vdW-DF-cx gives CrPtS$_{4}$ (P2/m) (+1% biaxial strain in the (100) plane) a net magnetic moment of 0.4 μB per atom.

r²SCAN predicts that VMoN$_{2}$ (R$\bar{3}$m) (on the lattice of TaMoN2) (remark: doubtful) has a net magnetic moment of 0.3 μB per atom.

r²SCAN predicts that Ba₂HfRuO₆ (Fm-3m) (uniaxial strain ε = -0.75% along [001]) has a net magnetic moment of 0.2 μB per atom.

PBE predicts that VRuB (Pmma) has a net magnetic moment of 0.0 μB per atom.

PW91 predicts that FePtAuNi (Pmmm) (remark: not the ground state) has a net magnetic moment of 1.1 μB per atom.

PBE gives CuZr (Pm-3m) (remark: doubtful) a net magnetic moment of 0.1 μB per atom.

PBE+U gives Sr$_{3}$V$_{2}$ReO$_{9}$ (C2) a net magnetic moment of 0.0 μB per atom.

PBE gives Co$_{4}$AlSiO$_{8}$ (F$\bar{4}$3m) a net magnetic moment of 0.9 μB per atom.

PBEsol gives YFeNi$_{4}$Se$_{8}$ (F$\bar{4}$3m) (at 4.5 GPa) a net magnetic moment of 0.0 μB per atom.

PBE gives a sheet of RuFeBr6 a net magnetic moment of 0.8 μB per atom.

PBE+U gives Rb2CoSi2O6 (C2221) a net magnetic moment of 0.3 μB per atom.

vdW-DF predicts that SnReS3Se (P3m1) has a net magnetic moment of 0.2 μB per atom.

SCAN predicts that SbVSe$_{4}$ (P$\bar{6}$m2) (spins alternating (10-10) planes) has a net magnetic moment of 0.0 μB per atom.

PBE gives V$_{4}$Co$_{2}$C (Fd$\bar{3}$m) a net magnetic moment of 0.2 μB per atom.

PBEsol predicts that K$_{3}$MoBr$_{6}$ (Fm$\bar{3}$m) (on the lattice of K3MoCl6) has a net magnetic moment of 0.3 μB per atom.

PBE+U gives LiGdO$_{2}$ (Pnma) a net magnetic moment of 0.0 μB per atom.

PBEsol gives MgCd$_{2}$Mn$_{3}$Te$_{6}$ (P4/mmm) (at 3 GPa) a net magnetic moment of 1.1 μB per atom.

PBE predicts that La$_{2}$ZnVO$_{6}$ (P4/mmm) has a net magnetic moment of 0.1 μB per atom.

PBE gives MnFe$_{4}$Pt$_{2}$Ni$_{3}$ (P4mm) a net magnetic moment of 1.7 μB per atom.

PBE+U predicts that K$_{2}$TlCrF$_{6}$ (Fm$\bar{3}$m) has a net magnetic moment of 0.3 μB per atom.

PBEsol gives Co$_{7}$Pd$_{3}$ (P3m1) a net magnetic moment of 1.3 μB per atom.

PBE gives RhCo3 (Cmmm) a net magnetic moment of 1.4 μB per atom.

PBEsol predicts that Li$_{2}$CoNiO$_{4}$ (I$\bar{4}$m2) has a net magnetic moment of 0.1 μB per atom.

PBEsol gives layered LiNiO$_{2}$ (R$\bar{3}$m) (-0.8% biaxial strain in the (0001) plane) a net magnetic moment of 0.2 μB per atom.